Simulation summary

When a sheet of InRhF6 in C2/m (3 layers) is calculated with r2SCAN+D3(BJ), the cleavage energy is 0.31 J/m².
When a two-dimensional (2D) nanosheet of GaSe2 in No. 2 (1 layer) is calculated with HSE06+D3, the cleavage energy is 0.20 J/m².
When a two-dimensional (2D) nanosheet of orthorhombic Sb2Se3 in No. 62 (1 layer) is calculated with LDA, the cleavage energy is 0.37 J/m².
When a two-dimensional (2D) nanosheet of Hf3PtS4Te4 in No. 10 (2 layers) is calculated with r2SCAN+D3(BJ), the cleavage energy is 0.31 J/m².
We ran r2SCAN+D3(BJ)-ATM on a sheet of ThOI2 in R3m (4 layers) and found that its cleavage energy is 0.21 J/m².
We ran rev-vdW-DF2 on a two-dimensional (2D) nanosheet of TiSnS3Se in No. 6 (1 layer) and found that its cleavage energy is 0.34 J/m².
When a two-dimensional (2D) nanosheet of PuBr3-type NdBr3 (2 layers) is calculated with rVV10 (remark: doubtful), the cleavage energy is 0.31 J/m².
We ran rev-vdW-DF2 on a two-dimensional (2D) nanosheet of Sn2PtSe6 in No. 148 (1 layer) and found that its cleavage energy is 0.28 J/m².
When a two-dimensional (2D) nanosheet of HfTaS2Se2 in No. 12 (1 layer) is calculated with r2SCAN+rVV10+SOC, the cleavage energy is 0.34 J/m².
We ran rVV10 on a two-dimensional (2D) nanosheet of WSeTe in No. 59 (2 layers) and found that its cleavage energy is 0.47 J/m².
We ran r2SCAN+rVV10 on a two-dimensional (2D) nanosheet of TiCo2Se3 in No. 11 (2 layers) and found that its cleavage energy is 0.34 J/m².
We ran rVV10 on a two-dimensional (2D) nanosheet of Mo2S3Se in No. 26 (3 layers) and found that its cleavage energy is 0.50 J/m².